In-Ga-Zn oxide (amorphous, 1:3:6 metal atomic ratio), O atom (of those within 4 Å) whose 1s level changes most at an O vacancy holding one H (charge +1) by HSE06 on r2SCAN geometries (remark: such values missed their lab check; a learned potential made the glass; some sites include a lasting rearrangement of the glass) -> mean abs(C_Q) of ¹⁷O bonded to 1 Ga and 3 Zn (8 sites) 3.32 MHz, size of the quadrupole coupling C_Q of ¹⁷O, mean over the 3 sites where it's bonded to 1 In, 1 Ga and 2 Zn 2.66 MHz